r²SCAN+rVV10//rev-vdW-DF2 gives the reaction CO* → C* + O* on Ni-terminated δ-Ni2Si(100) (axes b < a < c) (remark: not checked against measurements) a ΔrE for separately adsorbed species of 1.13 eV.
transition-state theory on optB88-vdW//r²SCAN+rVV10 predicts that (1-ethyl-1,4-cyclohexadiene)(ethylbenzene)ruthenium adsorbed on a-Ta2O5 (4.7 OH/nm²) (at a gas pressure of 10 Pa, in a 1.27 nm² simulation cell) (remark: not checked against measurements; one patch of a glass that a learned potential made; the slab has a lower form) has a base-10 logarithm of the equilibrium fractional coverage of the intact adsorbate at 250 °C, without reactions of -0.2.